Compound & Symmetry & Functional & Enthalpy of formation [eV/atom] \\
\hline
rhombohedral CdBe$_3$SeTe$_3$ & R3m, #160 & r²SCAN & -0.5 \\